First-principles data

With r²SCAN, we obtain for an H atom (of a hydroxyl; nearest O at 0.971 and 2.37 Å; its O has Ga at 1.94 Å (which has 5 O), Ga at 2.00 Å (5 O)) at an O vacancy holding two H (charge +2; as one H on metal and a hydroxyl; the missing O was bonded to 1 In, 1 Ga and 2 Zn; nearest metals Ga at 1.7 Å, Zn at 2.1 Å, Zn at 2.3 Å, In at 2.8 Å and Ga at 3.5 Å) in amorphous mixed oxide of indium, gallium and zinc in the atomic proportions 1:3:2 (remark: such values missed their lab check, which had only other elements; a learned potential made the glass) a ²H NMR quadrupolar coupling parameter C_Q of 0.285 MHz and a quadrupole asymmetry parameter η of 0.10. With one-shot HSE06 on r²SCAN+rVV10 orbitals and geometries, we obtain for a freestanding HfO2 membrane with (100) faces and 8 cation layers, derived from the polar oIII polymorph (Pca2_1) (polar axis along c, 2 O per surface replaced by 2 F each, per 25 Å² cell) (remark: not checked against measurements) an E_surf (mean of both faces, relative to the crystal and free HF and H2O at 0 K) of -1.08 J m-2, a relative energy (references: monoclinic P21/c bulk, free HF and free H2O, 0 K) of -140.4 meV per cation, an energy of the parent bulk crystal relative to the bulk monoclinic (P21/c) phase of 71.9 meV per cation, a reaction energy relative to the bare film per O replaced by 2 F, consuming HF and releasing H2O (negative if favorable) of -2.063 eV and an IP − IP_bare (each from the bulk valence band edge and averaged over both faces) of 1.43 eV. Calculations on a Zn atom (bonded to 4 O; 3.76 Å from the defect) at an O vacancy (charge 0; the missing O was bonded to 1 In, 1 Ga and 2 Zn; nearest metals Ga at 1.6 Å, Zn at 1.7 Å, In at 2.4 Å, Zn at 2.6 Å and Zn at 3.3 Å) in amorphous In-Ga-Zn oxide (In:Ga:Zn = 1:1:4) with r²SCAN (remark: not checked against measurements; a learned potential made the glass; with the core hole its sign may differ) yield an initial-state contribution to the Zn 1s binding energy shift from the average over Zn atoms in the defect-free film of 0.14 eV and a defect-induced initial-state shift in the Zn 1s binding energy of the same atom of 0.05 eV. With harmonic free energies on r²SCAN+rVV10//rev-vdW-DF2, we obtain for hydrogen adatom layer on the CoSi2(110) surface exposing both cobalt and silicon (slab cell with a surface area of 1.21 nm²) (remark: not checked against measurements; rough, and ignores reactions) an equilibrium θ under H2 (10 Pa, 200 °C) of 0.0 per nm², an equilibrium θ under H2 (10 Pa, 300 °C) of 0.0 per nm² and an equilibrium θ under H2 (10 Pa, 400 °C) of 0.0 per nm².